Formula; Symmetry; System; Theory; Remark; Energy of substitution [eV]
cubic antiperovskite Ca3GeO; Pm-3m; As_Ge, 1/8 substitution; DFT (r2SCAN); doubtful; -0.8
CsHSe; R3m; Te_Se, 1/16 substitution; DFT-LDA; doubtful: it includes the strain energy of another functional's geometry; 0.6
MnRh2Ga; P4/mmm; In substituting for Ga, 1 in 8; DFT (r2SCAN); -; 0.7
HfTe3; P21/m; Na substituting for Hf, 1 in 8; r2SCAN+rVV10; -; 2.6
VIrCoGa; F-43m; Pt substituting for Co, 1 in 8; PET-OMat-S (machine-learned potential); -; 0.3
fluorite-type CoSi2; Fm-3m; Ti substituting for Co, 1 in 8; DFT (r2SCAN); -; 1.6
Ti5Hf2C2N5; P-1; S substituting for N (next to 6 Ti), 1 in 10; DFT (PBEsol); -; 1.9
alpha-PbO2-type GeO2; -; Bi_Ge, 1/8 substitution; WC; doubtful: it includes the strain energy of another functional's geometry; 3.7
CsCl-type RuSi; Pm-3m; Zn_Ru, 1/16 substitution; PET-OMAD-S (machine-learned potential); -; 2.8
tantalum tungsten molybdenum sulfide (TaW2MoS8); Cm; Se_S (site 1 of 8), 1/32 substitution; DFT-LDA; doubtful: it includes the strain energy of another functional's geometry; 0.8
ordered Si0.5Ge0.5; Imm2; Sn_Ge (next to 4 Si), 1/16 substitution; PET-MAD-S 1.6 (machine-learned potential); -; 0.5
tetragonal Gd2Mo3O12; -; S_O (site 3 of 4), 1/24 substitution; DFT (r2SCAN); doubtful: it includes the strain energy of another functional's geometry; 2.8
La3Sn4Bi intermetallic; I4/mcm; Mg_Sn, 1/16 substitution; optPBE-vdW; doubtful: it includes the strain energy of another functional's geometry; 0.3
chalcopyrite AgInS2; -; Mo_Ag, 1/8 substitution; PET-OMat-S (machine-learned potential); -; 2.3
tetragonal FeSi2; -; Sb_Si, 1/36 substitution; OFR2; doubtful: it includes the strain energy of another functional's geometry; 2.3
beryllium telluride (BeTe); P42/mnm; Bi_Te, 1/16 substitution; DFT (PBEsol); -; 2.3